Q: What does r2SCAN give for Sc5Co2Au in I4/mcm, tetragonal?
A: The absorption of a small sphere in water (400 to 700 nm) is 17 μm²/μm³ and the absorption of a small sphere in water (700 to 1350 nm) is 5.1 μm²/μm³.

Task: estimate the r2SCAN result for MgHfPdPt in F-43m, cubic.
Answer: absorption of a small sphere in water (400 to 700 nm) 29 μm²/μm³ and absorption of a small sphere in water (700 to 1350 nm) 4.3 μm²/μm³

Q: What does r2SCAN give for Sr2ZrIrO6 in I4/m, tetragonal?
A: The absorption of a small sphere in water (400 to 700 nm) is 1.5 μm²/μm³ and the absorption of a small sphere in water (700 to 1350 nm) is 1.2 μm²/μm³.

Task: estimate the r2SCAN result for LaNiB4 in I4/mmm, tetragonal.
Answer: absorption of a small sphere in water (400 to 700 nm) 17 μm²/μm³ and absorption of a small sphere in water (700 to 1350 nm) 6.1 μm²/μm³

Task: estimate the r2SCAN result for VCr2Mn in I4/mmm.
Answer: absorption of a small sphere in water (400 to 700 nm) 9.3 μm²/μm³ and absorption of a small sphere in water (700 to 1350 nm) 3.3 μm²/μm³

Task: estimate the r2SCAN result for Sc2MoFe3 in P63/mmc, hexagonal.
Answer: absorption of a small sphere in water (400 to 700 nm) 13 μm²/μm³ and absorption of a small sphere in water (700 to 1350 nm) 4.4 μm²/μm³

Task: estimate the r2SCAN result for La2Cu5Ga in Cmcm, orthorhombic.
Answer: absorption of a small sphere in water (400 to 700 nm) 21 μm²/μm³ and absorption of a small sphere in water (700 to 1350 nm) 4.5 μm²/μm³

Q: What does r2SCAN give for Sr3Ga2Si3 in Cmcm, orthorhombic?
A: The absorption of a small sphere in water (400 to 700 nm) is 15 μm²/μm³ and the absorption of a small sphere in water (700 to 1350 nm) is 9.1 μm²/μm³.